Simulation summary

Q: What does DFT-PBE give for In2GaAl3N6 (P3m1)?
A: The min. optical phonon freq. at Γ (imag. as negative) is 57.31 cm⁻¹.